Computed values

[r2SCAN] benitoite-type barium zirconium silicate, (10-12)-oriented surface: surface energy per unit area = 1.37 J/m^2
[r2SCAN] YZr4N4 (C2/m), (201)-oriented surface: surface energy per unit area = 1.56 J/m^2
[r2SCAN] Mn2Al (I4/mmm), (105)-oriented surface: surface energy per unit area = 1.75 J/m^2
[r2SCAN] stannite-type silver zinc tin sulfide, (001)-oriented surface: surface energy per unit area = 0.38 J/m^2
[r2SCAN] Zr3S (P4_2/n), (110)-oriented surface: surface energy per unit area = 1.55 J/m^2
[r2SCAN+rVV10] POClF2 (Pnma), (201) surface: surface energy per unit area = 0.12 J/m^2
[r2SCAN] Mn3Fe2Si3 (P63/mcm), (11-22) surface: surface energy per unit area = 1.88 J/m^2
[r2SCAN+rVV10] C12H7O3F (P-1), (111)-oriented surface: surface energy per unit area = 0.16 J/m^2
[r2SCAN+U] K2MnO3 (Cmcm), (111)-oriented surface: surface energy per unit area = 0.57 J/m^2
[r2SCAN] D022 titanium trialuminide (I4/mmm), (101)-oriented surface: surface energy per unit area = 1.88 J/m^2
[r2SCAN] La2TiN3 (Cmcm), (101)-oriented surface: surface energy per unit area = 0.87 J/m^2
[r2SCAN] Hf3S4 (Cmmm), (010)-oriented surface (remark: perhaps lowered by a distortion): surface energy per unit area = 0.61 J/m^2
[r2SCAN] Co4Pt3 (I4/mmm), (105) surface: surface energy per unit area = 1.98 J/m^2
[r2SCAN] LaZnSn (P63/mmc), (11-28) surface: surface energy per unit area = 1.00 J/m^2
[r2SCAN] As2Se5 (arsenic pentaselenide) (Fdd2), (131)-oriented surface (remark: perhaps lowered by a distortion): surface energy per unit area = 0.21 J/m^2
[r2SCAN] Ca2Pd3Cu (R-3m), (10-11) surface: surface energy per unit area = 1.16 J/m^2
[r2SCAN] chalcopyrite BeGeP2, (102)-oriented surface: surface energy per unit area = 1.18 J/m^2
[r2SCAN+rVV10] ordered PbTe0.5Se0.5 (R-3m), (10-17)-oriented surface: surface energy per unit area = 0.44 J/m^2
[r2SCAN] L12 Mn3Ge (Pm-3m), (221) surface: surface energy per unit area = 1.49 J/m^2
[r2SCAN] ZrFe3Ge2 (P63/mmc), (10-12) surface: surface energy per unit area = 1.97 J/m^2
[r2SCAN+U] orthorhombic perovskite TbRhO3, (001)-oriented surface: surface energy per unit area = 1.88 J/m^2
[r2SCAN] TaRhGe (Pnma), (101)-oriented surface: surface energy per unit area = 2.39 J/m^2
[r2SCAN] Ti4SiC2 (Cmcm), (023)-oriented surface: surface energy per unit area = 2.33 J/m^2
[r2SCAN] Li3FeSi2O7 (P63), (10-10) surface (remark: may be polar): surface energy per unit area = 0.94 J/m^2
[r2SCAN] Sc3SiN2 (P6_3/mmc), (20-21)-oriented surface: surface energy per unit area = 1.53 J/m^2
[r2SCAN+rVV10] chalcopyrite silver gallium telluride, (102)-oriented surface: surface energy per unit area = 0.43 J/m^2
[r2SCAN] Sc3IrC4 (C2/m), (010)-oriented surface: surface energy per unit area = 1.99 J/m^2
[r2SCAN+rVV10] CsTaTe3 (P63/mmc), (21-31) surface: surface energy per unit area = 0.25 J/m^2
[r2SCAN] ordered GeSe0.25S0.75 (P-1), (001)-oriented surface: surface energy per unit area = 0.10 J/m^2
[r2SCAN] NbNi (Cmcm), (111)-oriented surface, ISPIN = 1: surface energy per unit area = 1.91 J/m^2
[r2SCAN] CsKTe3 (Cmc2_1), (010)-oriented surface: surface energy per unit area = 0.17 J/m^2
[r2SCAN+rVV10] Er5Ge3N (P6_3/mcm), (10-11)-oriented surface: surface energy per unit area = 1.61 J/m^2